[r2SCAN+rVV10] SiH2I2 on the bare (110) surface of rutile TiO2, not dissociated, surface concentration 0.87E14 cm-2 (remark: at best metastable, as a reacted form is lower in r2SCAN+rVV10): shortest I(adsorbate)-Ti(surface) bond length = 3.30 Å, maximum change in I–Si bond length upon adsorption = 0.012 Å, maximum change in Si–H bond length upon adsorption = -0.005 Å